First-principles data

a shorted capacitor of polar (Pca21) Hf0.5Zr0.5O2 (111) between Pt(111) electrodes, 6 cation planes thick, ordered alloy, fcc Pt strained to fit the film, abrupt single-domain model, polarization counted from cubic fluorite, with 1/2 N added for each outermost cation at its top interface, polarized toward the top interface, at the interface that the polarization points away from by r²SCAN+rVV10 (remark: not checked against measurements; an electrode reconstructed) → d(outermost film cations–first electrode plane) 3.00 Å, first-layer buckling of the electrode 0.15 Å, QTAIM charge per unit area on the closer half of the electrode 0.29 e/nm², mean Bader charge on the outermost oxygen atoms of the film -1.21 e, maximum height of the film's O atoms above its outermost cation plane 1.08 Å
a shorted capacitor of wurtzite Al0.67Sc0.33N (0001) between Mo(110) electrodes, 8 cation planes thick, ordered alloy with zigzag chains of the rarer cation, bcc Mo strained to fit the film, abrupt single-domain model, with 1/3 H added for each outermost cation at its top interface, polarized toward the top interface, at the interface that the polarization points away from by r²SCAN+rVV10 (remark: not checked against measurements) → d(outermost film cations–first electrode plane) 2.55 Å, first-layer buckling of the electrode 0.28 Å, QTAIM charge per unit area on the closer half of the electrode 3.34 e/nm², mean Bader charge on the outermost nitrogen atoms of the film -2.01 e, maximum height of the film's N atoms above its outermost cation plane 0.87 Å
Au(001)/P4mm-PbTiO3(001)/Au(001) junction in short circuit, 16 cation planes thick, ending in TiO2 below and PbO above, fcc Au strained to fit the film, abrupt single-domain model, polarized toward the top interface, reached by spontaneous reversal from the opposite polarity, at the interface that the polarization points toward by r²SCAN+rVV10 (remark: not checked against measurements; the electrode is strained by up to 5.7%; the film reconstructed here) → d(outermost film cations–first electrode plane) 2.76 Å, first-layer buckling of the electrode 0.08 Å, QTAIM charge per unit area on the closer half of the electrode -1.87 e/nm², mean Bader charge on the outermost oxygen atoms of the film -1.17 e, maximum height of the film's O atoms above its outermost cation plane -0.40 Å
a shorted capacitor of polar (Pca21) Hf0.5Zr0.5O2 (001) between Ti-ended TiN(111) electrodes, 8 cation planes thick, ordered alloy, rock-salt TiN strained to fit the film, abrupt single-domain model, polarization counted from cubic fluorite, with Ta in place of all the outermost cations and 1/2 O added for each outermost cation at its top interface, polarized toward the top interface, at the interface that the polarization points toward by r²SCAN+rVV10 (remark: not checked against measurements) → d(outermost film cations–first electrode plane) 2.40 Å, first-layer buckling of the electrode 0.35 Å, QTAIM charge per unit area on the closer half of the electrode 6.83 e/nm², mean Bader charge on the outermost oxygen atoms of the film -1.31 e, maximum height of the film's O atoms above its outermost cation plane 1.26 Å